Computed values

1. CsRb2InBr4 [P2/m, No. 10], under uniaxial strain of +1.2% in the [010] direction: GGA-PBEsol E_strained − E_unstrained 0.204 meV atom⁻¹, tension-positive uniaxial stress 0.136 GPa
2. LiAuH2 [R-3m, No. 166], under uniaxial strain of -3% in the [11-20] direction: PBEsol+D3 E_strained − E_unstrained 1.828 meV atom⁻¹, tension-positive uniaxial stress -2.121 GPa
3. RbLiCd3O4 [Cm], +1% uniaxial strain along [010]: GGA-PBEsol E_strained − E_unstrained 0.331 meV atom⁻¹, tension-positive uniaxial stress 0.695 GPa
4. InAlS3 [R3m], +2.25% biaxial strain in the (0001) plane, other dimensions held: LDA E_strained − E_unstrained 9.860 meV atom⁻¹, avg. in-plane stress (+ = tension) 3.298 GPa
5. Mo [Im-3m], -1.5% uniaxial strain along [001]: EAM (force field) E_strained − E_unstrained 4.080 meV atom⁻¹, tension-positive uniaxial stress -5.546 GPa
6. GaAlP2 [R3m, No. 160], +1.5% biaxial (0001) strain at constant perpendicular cell length: r²SCAN+D3(BJ) E_strained − E_unstrained 6.238 meV atom⁻¹, avg. in-plane stress (+ = tension) 3.268 GPa
7. perovskite potassium metatantalate, +2.4% strain along the [001] axis, no transverse cell relaxation: LAK E_strained − E_unstrained 8.833 meV atom⁻¹, tension-positive uniaxial stress 9.441 GPa
8. Pb3Sn2SeTe4 [I4mm, No. 107], +2.4% strain along the [100] axis, no transverse cell relaxation: LDA E_strained − E_unstrained 4.664 meV atom⁻¹, tension-positive uniaxial stress 1.976 GPa
9. tungsten triselenide [Im-3, No. 204], (001) biaxial strain, ε = -3%: GAM E_strained − E_unstrained 22.03 meV atom⁻¹, avg. in-plane stress (+ = tension) -5.175 GPa
10. ZnGa2GeN4 [I-42m, No. 121], (001) biaxial strain, ε = +3%: GGA-PBEsol E_strained − E_unstrained 14.26 meV atom⁻¹, avg. in-plane stress (+ = tension) 6.632 GPa
11. BaBi2O4 [C2/m, No. 12], (100) biaxial strain, ε = -1.2%: rVV10 E_strained − E_unstrained 1.270 meV atom⁻¹, avg. in-plane stress (+ = tension) -0.881 GPa
12. B20 cobalt monosilicide, under uniaxial strain of +3% in the [111] direction: vdW-DF2 E_strained − E_unstrained 7.105 meV atom⁻¹, tension-positive uniaxial stress 6.477 GPa